Computed values

orthorhombic LaP3O9 (lanthanum polyphosphate) in C2221, no. 20; HSE06 with spin-orbit coupling; conduction-band-edge spin splitting calculated with HSE06 0.000 meV; HSE06+SOC band gap 7.56 eV; HSE06 spin splitting at the valence band maximum 0.000 meV; linear spin-splitting coefficient at the valence band maximum (HSE06) 0.01 eV Å; linear spin-splitting coefficient at the conduction band minimum (HSE06) 0.00 eV Å; HSE06+SOC band gap indirectness (E_dir − E_g) 0.00 eV
DyP in Fm-3m; r2SCAN+rVV10; ΔH_f -1.89 eV atom⁻¹
9R-BaMnO3 in R-3m; Meep, on r2SCAN with the gap of HSE06; extinction ratio of the wire-grid polariser at a wavelength of 365 nm 1.0 dB; transmission of the wire grid at 365 nm 96 %
Rb2HgGeTe4 in I-42m; r2SCAN+rVV10; ΔH_f -0.64 eV atom⁻¹
tetragonal NiFe2O4 (diiron nickel tetraoxide) in P4122, no. 91; r2SCAN+U with the gap of HSE06, with independent particles; film k at 248 nm 1.05; optical constant n of the film at a wavelength of 248 nm 2.77
orthorhombic Pd5Ga3 in Pbam, no. 55; DFT-r2SCAN; ρ_ph(300 K) along the best-conducting direction (r2SCAN, SOC-corrected where applicable) 29.65 micro-ohm cm
PdGeF6 in R-3, (01-12) surface; DFT-r2SCAN; E_vac − E_VBM 8.82 eV
hexagonal BaSr2Y6O12 in P-6, no. 174; DFT-r2SCAN; phonon mean free path at 50% cumulative lattice thermal conductivity at room temperature (BTE, r2SCAN) 9.1 nm; Tr(κ_L)/3 of the isotopically pure material at room temperature (BTE, r2SCAN functional) 2.97 W/m·K; proportion of heat-carrying phonon scattering due to four-phonon interactions in an r2SCAN BTE calculation at room temperature 8.0 %
monoclinic InVO2(SeO3)2 in Pm, no. 6; DFT-HSE06; calculated energy gap 3.19 eV
monoclinic TiPN3 in C2/c, no. 15; r2SCAN, averaged at 300 K, over all directions; mean hole effective mass m_h* 1.10 m_e
Ti4CdC3 in P63/mmc; DFT-r2SCAN; mass per unit volume 5.62 g/cm^3; signed distance to the hull of all other phases (positive above) 8 meV per atom; E_coh per atom 6.17 eV atom⁻¹; density of states at the Fermi level 0.26 per eV per atom
trigonal Mg4Sb2O9 in P-3c1, no. 165; DFT-r2SCAN; mass per unit volume 4.98 g/cm^3; signed distance to the hull of all other phases (positive above) -13 meV per atom; E_coh per atom 4.87 eV atom⁻¹
orthorhombic ordered Zr0.75Ti0.25N in Cmmm, no. 65, spin-orbit: if heavy; DFT-r2SCAN; r2SCAN resistivity of a square wire of width 8 nm at room temperature, including any spin-orbit correction 25.3 micro-ohm cm
Cs4Sn2Te7 in C2/c; Boltzmann equation in r2SCAN+rVV10; relative coherence contribution to the lattice thermal conductivity at room temperature (BTE, r2SCAN) 31.00 %; lattice thermal conductivity anisotropy ratio κ_max/κ_min at room temperature (BTE, r2SCAN) 1.66; r2SCAN BTE phonon thermal conductivity κ_ph in the direction of poorest heat conduction at room temperature 0.24 W/m·K; r2SCAN Boltzmann-equation mean phonon linewidth relative to frequency at room temperature 4.40 %; average lattice thermal conductivity at room temperature (r2SCAN+rVV10) 0.31 W/m·K
monoclinic Li2NiO2F in C2/m, no. 12, temperature: 300, grain: 50; r2SCAN+U (remark: without scattering by spins); lattice thermal conductivity along the most conductive direction at room temperature (BTE, r2SCAN+U) 16.34 W/m·K; average lattice thermal conductivity of the isotopically pure crystal at room temperature (BTE, r2SCAN+U) 9.78 W/m·K; lattice thermal conductivity along the a axis at room temperature from the Boltzmann transport equation with r2SCAN+U 8.63 W/m·K; b-axis κ_L at room temperature from the phonon BTE with r2SCAN+U 16.34 W/m·K; c-axis lattice thermal conductivity at room temperature from the Boltzmann transport equation with r2SCAN+U 3.97 W/m·K
monoclinic IrSbSe4 in C2/m, no. 12; Boltzmann equation in r2SCAN+rVV10; relative coherence contribution to the lattice thermal conductivity at room temperature (BTE, r2SCAN) 0.36 %; lattice thermal conductivity anisotropy ratio κ_max/κ_min at room temperature (BTE, r2SCAN) 16.67; vdW-corrected r2SCAN phonon thermal conductivity κ_ph in the direction of poorest heat conduction at room temperature 1.548 W/m·K; r2SCAN+vdW average phonon linewidth-to-frequency ratio at room temperature 0.5 %; average κ_L at room temperature (BTE, r2SCAN) 16.95 W/m·K
monoclinic Na6Ni3MnSb2O12 in P2, no. 3; derived from displacements and Berry phases for the dielectric response (r2SCAN+U); mean polar phonon frequency 308 1/cm
Ni2CrO2(BO3) ludwigite; r2SCAN+U; bulk modulus B_0 199 GPa
Cu2ZnSiSeS3 in Cm; DFT-r2SCAN; volume 18.6 Å^3/atom
tetragonal ThRu2Si2 in I4/mmm, no. 139; DFT-r2SCAN; shear elastic modulus 97 GPa; tensile modulus 245 GPa
orthorhombic TiCuSi in Pnma, no. 62; DFT-r2SCAN; volume 13.6 Å^3/atom
orthorhombic LaI2Br in Cmc21, no. 36; HSE06+D3; magnetic moment per atom 0.00 μ_B/atom
rhombohedral Li4F3 in R-3m, no. 166; r2SCAN+rVV10; mass per unit volume 2.12 g/cm^3; signed distance to the hull of all other phases (positive above) 56 meV per atom; E_coh per atom 3.99 eV atom⁻¹; density of states at the Fermi level 0.05 per eV per atom
Zr2NbC in C2/m, (101) surface; DFT-r2SCAN; E_surf 1.41 J m-2
rhombohedral CrSnSe3 in R-3, no. 148; r2SCAN+rVV10 (remark: without scattering by spins); lattice contribution to the thermal conductivity along a at room temperature (Boltzmann transport, r2SCAN functional) 6.66 W/m·K; r2SCAN lattice thermal conductivity κ_L in the b direction at room temperature from the phonon Boltzmann equation 6.66 W/m·K; lattice thermal conductivity κ_L in the c direction at room temperature from the phonon BTE with the r2SCAN functional 0.86 W/m·K; Tr(κ_L)/3 of the isotopically pure material at room temperature (BTE, r2SCAN functional) 4.82 W/m·K; vdW-corrected r2SCAN phonon thermal conductivity κ_ph in the direction of best heat conduction at room temperature 6.7 W/m·K
rhombohedral Sb2Se2S in R-3m, no. 166; r2SCAN with spin-orbit coupling; E_inv (r2SCAN, negative for inverted bands) 0.08 eV
monoclinic Zr2Mo2C3 in C2/m, no. 12; r2SCAN, quasi-harmonic to first order; r2SCAN-calculated average linear thermal expansivity at room temperature 5.3 ppm/K; mean linear CTE (300–1000 K, r2SCAN) 6.36 ppm/K; r2SCAN Grüneisen parameter γ at room temperature 1.35; (∂P/∂T)_V at room temperature (r2SCAN) 3.26 MPa/K
CuGaSeS in Pmm2; DFT-r2SCAN; mass per unit volume 5.04 g/cm^3; signed distance to the hull of all other phases (positive above) 19 meV per atom; E_coh per atom 3.68 eV atom⁻¹
tetragonal Mo5As4 in I4/m, no. 87; Meep, on r2SCAN; extinction ratio of the wire-grid polariser at a wavelength of 365 nm 39.0 dB; transmission of the wire grid at 365 nm 64 %
Ba2LuSbO6 in Fm-3m; DFT-r2SCAN; mass per unit volume 7.53 g/cm^3; signed distance to the hull of all other phases (positive above) -118 meV per atom; E_coh per atom 5.72 eV atom⁻¹
monoclinic ordered CuGa0.5Al0.5SeS in C2, no. 5; ensemble Monte Carlo (on r2SCAN's valleys corrected by HSE06); relative decrease in electron velocity between the peak-velocity field and twice that field 23 %; maximum of the electron velocity–field curve 1.66 10⁷ cm/s; field required for 90% of maximum electron velocity 28 kV/cm; MC-simulated electron mobility μ_n along the applied field 880 cm²/Vs; electric field at peak electron drift velocity 39 kV/cm; electron ⟨E⟩ at 100 kV/cm 0.545 eV
cubic Sc2OsZn in Fm-3m, no. 225, (331) surface plane; r2SCAN+rVV10; E_surf 1.93 J m-2